Simulation summary

| Formula | Space group | Case | Theory | Result |
|---|---|---|---|---|
| cubic Hg$_4$Se$_3$S | P$\bar{4}$3m | +2.4% (001) biaxial strain | PBE+D3(BJ) | V/N 29.1 Å^3/atom |
| monoclinic TaNbSb$_2$O$_{10}$ | Pm | - | PBEsol | a 3.864 Å; unit cell dimension b 3.827 Å; lattice constant c 13.03 Å; theoretical density 5.840 g cm⁻³; average nearest-neighbor distance 1.918 Å; angle between the a and c axes of the conventional cell 91.90 degrees |
| WSeTe | - | two-dimensional crystal, biaxial in-plane strain ε = +2.4% | PBEsol | electron affinity 3.90 eV |
| tetragonal MgSnO$_2$ | P4mm | - | PBE+D3(BJ) | m$_e$* 0.50 m_0 |